Computed values

cubic ScTi3N4 (Pm-3m, no. 221)
functional: r2SCAN
B_0: 273 GPa

rhombohedral Ge4Se3S (R3m, no. 160)
functional: r2SCAN
B_0: 31 GPa